Calculated properties

clean Cu(111), surface Cu atom (bonded to H and 9 Cu, and to Si of the adsorbate; level with the adsorbate-free surface's top heavy atom; one of 2 alike) beside intact adsorbed SiH2(NMe2)2, 1.14 nm⁻² coverage; PBEsol ΔSCF on r²SCAN+rVV10 geometries (remark: its lab check passed, but had no case like this); Cu 2p3/2 binding energy (referenced to the Fermi level, calibrated to one measured line) 933.36 eV; ΔE<sub>B</sub>(Cu 2p3/2) relative to the substrate line 0.55 eV